First-principles data

Compound & Theory & Result \\
\hline
gas-phase reaction SnI4 + H2O → SnI3(OH) + HI & PBE0-D3(BJ) & transition-state imaginary wavenumber (magnitude) 414 cm⁻¹; internuclear distance of the partially broken O-H bond in the activated complex 1.223 Å; internuclear distance of the partially broken Sn-I bond in the activated complex 3.885 Å; I-H distance of the forming bond at the TS 1.872 Å; Sn-O distance of the forming bond at the TS 2.045 Å \\
the gas-phase reaction Mo(NEt2)4 → Mo(NHEt)(NEt2)3 + C2H4 & PBE0-D3(BJ) & transition-state imaginary wavenumber (magnitude) 591 cm⁻¹; internuclear distance of the partially broken C-H bond in the activated complex 1.784 Å; internuclear distance of the partially broken N-C bond in the activated complex 1.542 Å; N-H distance of the forming bond at the TS 1.120 Å \\